Calculated properties

1. cubic ScHfAl4 in F-43m, cubic: LAK reflectance at 589 nm 63.05 %, refractive index at 589 nm 4.427, extinction coefficient at 589 nm 4.297, refractive index at 193 nm 1.290, extinction coefficient at 193 nm 2.608
2. BaLaTi2N5 in P4/mmm: r²SCAN reflectance at 589 nm 21.40 %, refractive index at 589 nm 2.551, extinction coefficient at 589 nm 0.611, refractive index at 193 nm 1.977, extinction coefficient at 193 nm 1.263